Q: What does r²SCAN, with independent particles give for tetragonal La₂GdSi₂ (space group P4/mbm, #127)?
A: The k (film, λ = 365 nm) is 2.22 and the n (film, λ = 365 nm) is 2.34.

Task: estimate the r²SCAN with the gap of HSE06, with independent particles result for Bi3InTa4O16 (space group P1).
Answer: k (film, λ = 365 nm) 0.00 and n (film, λ = 365 nm) 2.50